We ran PBEsol on SnGa2ZnN4 (space group #6) (remark: doubtful: the gap is so narrow that the bands may be inverted) and found that its directionally averaged hole effective mass (harmonic mean) is 0.179 m_0.

When Tl2K3Br5 (space group #139) is calculated with HSEsol, the calculated energy gap is 3.32 eV.

We ran SOGGA on Pt9Zr2Mg (space group #123) and found that its near-Fermi-level density of states (DOS, window half-width ≈ 0.4 eV) is 0.519 states/eV per atom.

We ran PBEsol on Ir2Co3 (space group I4/mmm) and found that its mean atomic volume is 12.0 Å3/atom.

We ran r2SCAN on CuCdAs (space group #109) (keeping the CaCuAs lattice) and found that its calculated energy gap is 0.00 eV.

When Ti2LaNaO6 (space group #146) is calculated with DD-r2SCANH, the calculated minimum direct band gap is 4.131 eV.

When InGeP (space group P3m1) (-0.75% biaxial strain in the (0001) plane) is calculated with HSE06, the out-of-plane strain normal to (0001) is 0.374 %.

We ran r2SCAN+D3(BJ)-ATM on NbZrHfSb (space group #139) (keeping the ZrTiNbSb lattice) and found that its near-Fermi-level density of states (DOS, window half-width ≈ 0.2 eV) is 0.527 states/eV per atom.

We ran r2SCAN+rVV10 on Li2CaPH (space group Cmcm) (on the lattice of Li2SrPH) and found that its electron effective mass is 1.08 m_0.

When Ti3Te (space group #223) (+2% uniaxial strain parallel to [001]) is calculated with WC, the near-Fermi-level density of states (DOS, window half-width ≈ 0.2 eV) is 1.529 states/eV per atom.

We ran r2SCAN on VYNO (space group #123) and found that its mean atomic volume is 12.4 Å3/atom.

We ran PET-MAD-S 1.6 (machine-learned potential) on Pd6BiTe2 (space group I4mm) and found that its stiffness matrix element C44 is 25.08 GPa, its Voigt-Reuss-Hill Poisson ratio ν_VRH is 0.385, its longitudinal sound velocity v_l (polycrystalline) is 3.467 km/s, its isotropic aggregate V_S is 1.500 km/s and its elastic Debye temperature θ_D is 186.8 K.